formula & space group & functional & remark & energy of mixing from WMo and AlMo in the P2/m structure [meV/atom] \\
\hline
Al2WMo3 & P2/m & SevenNet-0 (machine-learned potential) & doubtful: the cell and its end members may not have kept one structure & 73.95 \\